Calculated properties

Formula, Space group, Theory, Average bond length from Mn to its 4 closest atoms [angstrom]
Sc4Mn4Si3Ge, Pm, r²SCAN, 2.549